First-principles data

r²SCAN gives cubic Cu16Mg6Si7 (No. 225) a resistivity rise at 300 K of 0.38 % per K, a resistivity at 77 K of 1.5 μΩ cm, a resistivity of 8nm wire along best of three axes at 300 K of 39 μΩ cm, a current weighted mean free path at 300 K of 18 nm, a Drude lifetime at 300 K of 20 fs and an electronic thermal conductivity by Wiedemann Franz at 300 K of 63 W/(m K).

r²SCAN gives cubic Ir4Ca3Ge4 (No. 217) a highest mode slope of 5.6 cm-1/GPa, a highest mode Gruneisen parameter of 2.40, a least Gruneisen parameter of modes from 50 cm-1 of 0.3 and a bulk modulus of 132 GPa.

r2SCAN+rVV10 gives LaY3Se6 (P21/m) (at 600 K) a lattice thermal conductivity within one 100 nm grain (a) of 0.91 W/(m K), a lattice thermal conductivity within one 100 nm grain (b) of 1.6 W/(m K) and a lattice thermal conductivity within one 100 nm grain (c) of 1.1 W/(m K).

r2SCAN with spin–orbit coupling predicts that monoclinic AuAgSr2O4 (No. 12) has a undoped Seebeck coefficient with scattering by density of states (900 K) of -251 μV/K.

r2SCAN+U gives Cr2P4O13 (P21/c) (at 300 K) a lattice thermal conductivity of 2.8 W/(m K), an isotopically pure lattice thermal conductivity of 2.8 W/(m K), a lattice thermal conductivity in 100 nm grains of 2.3 W/(m K), a lattice thermal diffusivity of 1.3 mm²/s, an isochoric heat capacity of 2.15 MJ/(m³ K) and a heat capacity weighted anharmonic linewidth percent of frequency of 1.7.

r²SCAN gives trigonal V2GdK2RbO8 (No. 164) an energy above hull of 2 meV/atom, a cohesive energy of 5.53 eV/atom and a density of 3.86 g/cm³.

r²SCAN gives pyroxene-type GaBiO3 a band edge's slope at 300 K (conduction edge at a fixed lattice) of -0.21 meV/K, a band edge's zero point shift (conduction edge at a fixed lattice) of -114 meV and a band edge's shift at 300 K (conduction edge at a fixed lattice) of -147 meV.

r²SCAN gives tetragonal hafnium zirconate (No. 109) (at 600 K) a lattice thermal conductivity (a) of 6.3 W/(m K), a lattice thermal conductivity (b) of 6.3 W/(m K) and a lattice thermal conductivity (c) of 8.8 W/(m K).